Computed values

- Ba$_{3}$Sr$_{2}$InAl$_{5}$ (#187): r2SCAN per-atom electron population of the occupied Ba(5p) states 5.9, occupied Ba 5p band center relative to the Fermi level -13.75 eV, per-atom electron population of the occupied In(5s) states 1.7, occupied In 5s band center relative to the Fermi level -4.79 eV, per-atom electron population of the occupied In(5p) states 3.2, occupied In 5p band center relative to the Fermi level -0.68 eV
- BaAg2O2 (I41/amd): r2SCAN per-atom electron population of the occupied Ag(4d) states 9.7, DOS-weighted average of E − E$_{VBM}$ over occupied Ag 4d states -3.27 eV, per-atom electron population of the occupied Ba(5p) states 5.9, DOS-weighted average of E − E$_{VBM}$ over occupied Ba 5p states -11.65 eV, per-atom electron population of the occupied O(2p) states 5.2, DOS-weighted average of E − E$_{VBM}$ over occupied O 2p states -2.48 eV
- La$_{3}$Pd$_{4}$Pt$_{2}$Si$_{6}$ (#99): r2SCAN per-atom electron population of the occupied Pt(5d) states 8.9, occupied Pt 5d band center relative to the Fermi level -4.44 eV, per-atom electron population of the occupied Si(3p) states 2.8, occupied Si 3p band center relative to the Fermi level -3.46 eV
- In (#69): r2SCAN per-atom electron population of the occupied In(5s) states 1.3, occupied In 5s band center relative to the Fermi level -4.71 eV, per-atom electron population of the occupied In(5p) states 1.7, occupied In 5p band center relative to the Fermi level -3.39 eV
- La2Sc4Si3O2 (I4/mmm): r2SCAN per-atom electron population of the occupied Si(3p) states 3.3, occupied Si 3p band center relative to the Fermi level -2.03 eV, per-atom electron population of the occupied O(2p) states 4.9, occupied O 2p band center relative to the Fermi level -5.73 eV
- Y$_{6}$AsN$_{2}$S$_{2}$ (#12): r2SCAN per-atom electron population of the occupied Y(4d) states 1.8, occupied Y 4d band center relative to the Fermi level -2.93 eV, per-atom electron population of the occupied As(4s) states 1.5, occupied As 4s band center relative to the Fermi level -11.26 eV, per-atom electron population of the occupied As(4p) states 3.9, occupied As 4p band center relative to the Fermi level -3.02 eV
- CmSiBO$_{5}$ (#144): r2SCAN per-atom electron population of the occupied B(2p) states 1.1, DOS-weighted average of E − E$_{VBM}$ over occupied B 2p states -6.34 eV, per-atom electron population of the occupied O(2p) states 5.0, DOS-weighted average of E − E$_{VBM}$ over occupied O 2p states -3.36 eV
- Ba3Al2Si2 (Immm): r2SCAN per-atom electron population of the occupied Ba(5p) states 6.0, occupied Ba 5p band center relative to the Fermi level -13.93 eV, per-atom electron population of the occupied Al(3p) states 2.6, occupied Al 3p band center relative to the Fermi level -2.48 eV, per-atom electron population of the occupied Si(3p) states 3.8, occupied Si 3p band center relative to the Fermi level -1.78 eV